According to DFT-r2SCAN, Zr$_\text{Hf}$ in rhombohedral Hf$_2$GaN (R-3m, rhombohedral) (1 of 14 replaced) has a density of electronic states g(E) within roughly 0.4 eV on either side of the Fermi level of 0.332 states/eV per atom.
At the AM05 level, Fe2Co2Pd4AsP3 (Fmm2) shows a density of electronic states g(E) within roughly 0.4 eV on either side of the Fermi level of 0.659 states/eV per atom.
According to TM, a 2D sheet of Hf$_3$ZrTiSe$_9$Cl (intermediate pair configuration) has a density of electronic states g(E) within roughly 0.4 eV on either side of the Fermi level of 0.353 states/eV per atom.
According to DFT (LDA), Bi substituting for Se (next to 3 Pd) in a sheet of PdSnSe3 (1 in 12) (remark: doubtful: the average over energy may be far from the value at the Fermi level itself, and can even change the other way) has a density of electronic states g(E) within roughly 0.4 eV on either side of the Fermi level of 0.343 states/eV per atom.
At the DFT-HSE06 level, rhombohedral In$_6$Al$_7$ (R-3m, rhombohedral) (remark: doubtful) shows a density of electronic states g(E) within roughly 0.4 eV on either side of the Fermi level of 0.346 states/eV per atom.
According to r²SCAN+D3(BJ)-ATM, orthorhombic Ti$_3$GaC (Cmcm, orthorhombic) has a density of electronic states g(E) within roughly 0.4 eV on either side of the Fermi level of 0.609 states/eV per atom.
At the DFT (LDA) level, trigonal Ti$_3$Mn$_8$Ga (P3m1, trigonal) shows a density of electronic states g(E) within roughly 0.4 eV on either side of the Fermi level of 1.168 states/eV per atom.
At the r²SCAN+SOC level, V$_\text{Hf}$ (q = 0) in rhombohedral Al$_4$HfZr$_2$C$_6$ (R3m, rhombohedral) (calculated in a cell of 52 atoms) shows a density of electronic states g(E) within roughly 0.4 eV on either side of the Fermi level of 0.262 states/eV per atom.
According to r²SCAN+D3(BJ), F substituting for O (next to 1 Ir) in Ba2IrO4 (I4/mmm) (1 in 20) has a density of electronic states g(E) within roughly 0.4 eV on either side of the Fermi level of 0.401 states/eV per atom.
At the r²SCAN+rVV10 level, Co$_\text{Au}$ (q = 0) in cubic ZrCo$_4$Au (F-43m, cubic) (calculated in a cell of 24 atoms) shows a density of electronic states g(E) within roughly 0.4 eV on either side of the Fermi level of 0.977 states/eV per atom, a DOS spin polarization near E$_F$ of -55.34 %, a net magnetic moment of the simulation cell (spin only) of 26.44 Bohr magnetons and a maximum local spin moment of 1.922 Bohr magnetons.
At the DFT-HSE06 level, Cu12InGaSn2 (P-6m2) shows a density of electronic states g(E) within roughly 0.4 eV on either side of the Fermi level of 0.214 states/eV per atom.
According to WC, orthorhombic AgCu$_4$Al$_3$ (Pmma, orthorhombic) has a density of electronic states g(E) within roughly 0.4 eV on either side of the Fermi level of 0.233 states/eV per atom.
According to DFT-r2SCAN, Ti$_\text{W}$ (site 2 of 2) in hexagonal W$_3$Cr$_2$N$_5$ (P-6m2, hexagonal) (1 of 12 replaced) has a density of electronic states g(E) within roughly 0.4 eV on either side of the Fermi level of 0.667 states/eV per atom.
At the DFT-PBEsol level, a neutral O interstitial in Pd5Te (Cmmm) (36-atom cell) shows a density of electronic states g(E) within roughly 0.4 eV on either side of the Fermi level of 0.760 states/eV per atom.
According to DFT-PBEsol, tetragonal CoCu$_8$ (I4/mmm, tetragonal) has a density of electronic states g(E) within roughly 0.4 eV on either side of the Fermi level of 0.666 states/eV per atom, a DOS spin polarization near E$_F$ of -49.51 % and a maximum local spin moment of 1.103 Bohr magnetons.
At the DFT-PBEsol level, monoclinic CaSb$_3$ (C2/m, monoclinic) shows a density of electronic states g(E) within roughly 0.4 eV on either side of the Fermi level of 0.298 states/eV per atom.